Calculated properties

monoclinic HfO₂(1̄11) ALD starting surface with 2.3 terminal hydroxyls and 2.3 bridging hydroxyls (OH) per nm², reaction O-H* + O-Zr(OH)3* → (O)2Zr(OH)2* + H2O (condensation; following O-H* + ZrCl4 → O-ZrCl3* + HCl and then O-ZrCl3* + H2O → O-ZrCl2(OH)* + HCl and then O-ZrCl2(OH)* + H2O → O-ZrCl(OH)2* + HCl and then O-ZrCl(OH)2* + H2O → O-Zr(OH)3* + HCl; the grafted Zr is bonded to two O and one OH of the surface), periodic surface cell, 1.31 nm² | r2SCAN+rVV10 | H-O distance at the transition state (a bond that the reaction forms): 1.16 Å | O-H distance at the transition state (a bond that the reaction breaks): 1.30 Å | Zr-O distance at the transition state (a bond that the reaction breaks): 2.19 Å | lower bound on the transition state's imaginary frequency: 710 cm-1